DFT results

formula  symmetry  system  theory  result
LiLuC  F-43m  -  r2SCAN+D4  computed E$_P$ at the smallest direct gap 0.88 eV; computed absorption onset offset E$_{onset}$ − E$_g$ 0.00 eV
K$_2$TiP$_2$  Ibam, No. 72  -  r2SCAN+rVV10  computed E$_P$ at the smallest direct gap 0.00 eV
SrCaSi  Pnma, No. 62  gap: HSE06, wavelength: 589, thickness: 500  r2SCAN  computed E$_P$ at the smallest direct gap 2.05 eV
Rb$_2$ZnO$_2$  I4/mmm, No. 139  -  r2SCAN+rVV10  computed E$_P$ at the smallest direct gap 0.00 eV
Y$_6$PtI$_{10}$  P$\bar{1}$, No. 2  -  r2SCAN+rVV10  computed E$_P$ at the smallest direct gap 0.11 eV
Rb$_2$CuTaSe$_4$  Fddd, No. 70  -  r2SCAN+rVV10  computed E$_P$ at the smallest direct gap 0.08 eV
BeSn2OF4  P-1  -  r2SCAN+rVV10  computed E$_P$ at the smallest direct gap 0.96 eV
MgGa$_2$Se$_2$S$_2$  R$\bar{3}$m, No. 166  -  r2SCAN+rVV10  computed E$_P$ at the smallest direct gap 0.38 eV
potassium tetrachloropalladate  P4/mmm, No. 123  -  r2SCAN+rVV10  computed E$_P$ at the smallest direct gap 0.00 eV
Rb2TeI2Cl4  I4/mmm  -  r2SCAN+rVV10  computed E$_P$ at the smallest direct gap 2.51 eV
K4SeS  P4/mmm  -  r2SCAN  computed E$_P$ at the smallest direct gap 0.20 eV
Li$_3$S$_2$  P$\bar{3}$m1, No. 164  gap: HSE06, wavelength: 350, thickness: 500  r2SCAN  computed E$_P$ at the smallest direct gap 0.04 eV